[HSE] ordered Rb₀.₅K₀.₅C [P1̄]: ρ = 2.211 g/cm^3, ⟨dNN⟩ = 2.136 Å, lattice constant a = 7.097 Å, lattice constant b = 8.129 Å, unit-cell parameter c = 9.195 Å